Computed values

In4Al4PAs7 (R3m), neutral As vacancy (site 5 of 7), 48-atom cell by r2SCAN+D3(BJ) (remark: doubtful: the moment doesn't fit the electron count, so bands are partly filled on this k-mesh) -> total spin magnetic moment of the cell 0.875 μB, largest on-site spin moment 0.094 μB
tetragonal Co3 W1 (No. 139), Ru replacing Co (site 3 of 3), 1 out of 24 by PBEsol (remark: doubtful) -> total spin magnetic moment of the cell 0.002 μB
monoclinic ordered InP₀.₄Sb₀.₆ (No. 8), Pb replacing In (site 3 of 5), 1 out of 15 by optPBE-vdW (remark: doubtful: the moment doesn't fit the electron count, so bands are partly filled on this k-mesh) -> total spin magnetic moment of the cell 0.553 μB, largest on-site spin moment 0.067 μB
orthorhombic barium titanate (BaTiO₃) (No. 20), Mo replacing Ti (site 1 of 2), 1 out of 6 by LDA+U (remark: doubtful) -> total spin magnetic moment of the cell 0.500 μB, largest on-site spin moment 0.298 μB
cubic silicon (Si) (No. 206), substitutional W atom, 1 out of 64 by SCAN+rVV10 -> total spin magnetic moment of the cell 1.953 μB, largest on-site spin moment 1.156 μB
hexagonal lithium niobite (LiNbO₂) (No. 194), Ir replacing Li, Ir doping level: 25% by r2SCAN (remark: doubtful: the moment doesn't fit the electron count, so bands are partly filled on this k-mesh) -> total spin magnetic moment of the cell 1.747 μB, largest on-site spin moment 1.665 μB
CoPO4 (Pnma), Ir substituting for Co, 1 in 8 by HSE06 (remark: not the ground state) -> total spin magnetic moment of the cell 28 μB, largest on-site spin moment 3.183 μB
CrSnO2 (P63/mmc), neutral Sn vacancy, 32-atom cell by HSE06 -> total spin magnetic moment of the cell 23.72 μB, largest on-site spin moment 2.659 μB
h-yttrium indium oxide, Te replacing In, 1 out of 6 by PBEsol (remark: doubtful) -> total spin magnetic moment of the cell 0.500 μB, largest on-site spin moment 0.077 μB
tetragonal Hg1 Mg2 Te4 Zn1 (No. 115), Ga replacing Hg, 1 out of 4 by PBEsol (remark: doubtful) -> total spin magnetic moment of the cell 0.248 μB, largest on-site spin moment 0.048 μB
trigonal Cd6 Se1 Te5 (No. 156), neutral Cd monovacancy (site 2 of 6), 36-atom host supercell by PBEsol (remark: doubtful) -> total spin magnetic moment of the cell 0.432 μB, largest on-site spin moment 0.045 μB
rhombohedral C2 Ca1 Cd1 O6 (No. 148), Ag replacing Ca, 1 out of 4 by r2SCAN -> total spin magnetic moment of the cell 1 μB, largest on-site spin moment 0.399 μB